Computed values

Q: What does GGA-PBEsol give for the (11-20) surface of ZrAuCu (P-6m2) (6.7 Å film)?
A: The work function is 4.5 eV.

Task: estimate the GGA-PBEsol result for a neutral Zr vacancy (next to 4 P) in Zr4GeP2 (P2_1/m) (28-atom cell).
Answer: average DOS within approximately ±0.4 eV of the Fermi level 0.515 states/eV per atom

Task: estimate the r2SCAN+D3(BJ) result for a freestanding sheet of Ta5S8 (C2/m) (1 layer).
Answer: ΔE_f -1.2 eV per atom

Q: What does PET-OMat-S (machine-learned potential) give for a (010)-oriented surface of calcium thiosilicate (Ca2SiS4) (Fddd) (11.9 Å film)?
A: The surface formation energy is 0.6 J/m².

Task: estimate the PET-OMAD-S (machine-learned potential) result for the (100) surface of LaPtBN (P4/nmm) (3.8 Å film).
Answer: surface formation energy 1.2 J/m²

Task: estimate the r2SCAN+SOC result for a neutral Ir vacancy (site 3 of 3) in Ir5Ca2B4 (Fmmm) (44-atom cell, from the pure elements).
Answer: defect formation enthalpy ΔH_f 3.1 eV

Q: What does LDA (VWN) give for CuNb6AsP (P-6)?
A: The average DOS within approximately ±0.4 eV of the Fermi level is 0.781 states/eV per atom.

Q: What does PET-OMat-S (machine-learned potential) give for the (010) surface of InScN2 (Pmc21) (6.1 Å film)?
A: The surface formation energy is 1.2 J/m².